First-principles data

According to GGA-PBEsol, Br₄K₂NaRb (P2/m, #10) (biaxially strained by +1.5% in the (001) plane) (remark: without LO-TO splitting) has a maximum zone-center phonon frequency (no LO-TO splitting) of 143 1/cm.
At the GGA-PBEsol level, Mg₃O₄V (P2/c, #13) (biaxially strained by -3.6% in the (100) plane) (remark: without LO-TO splitting) shows a maximum zone-center phonon frequency (no LO-TO splitting) of 617 1/cm.
According to LDA, Al₃BN₂P₂ (P4̄m2, #115) (+2.4% biaxial strain in (001), no Poisson relaxation) (remark: without LO-TO splitting) has a maximum zone-center phonon frequency (no LO-TO splitting) of 698 1/cm.
According to r²SCAN, AgK₂Sb (Cmcm, #63) ([100] axis strained by -2.25%, remaining dimensions unchanged) (remark: without LO-TO splitting) has a maximum zone-center phonon frequency (no LO-TO splitting) of 192 1/cm.